{"compound": "Fe2MnPd", "space_group": "Fm-3m", "method": "r2SCAN", "ΔEf [eV per atom]": 0.10}
{"compound": "Lu3ScSb4", "space_group": "Pm-3m, No. 221", "system": "+3% uniaxial strain along [111]", "method": "r2SCAN+rVV10", "theoretical band gap Eg [eV]": 0.00}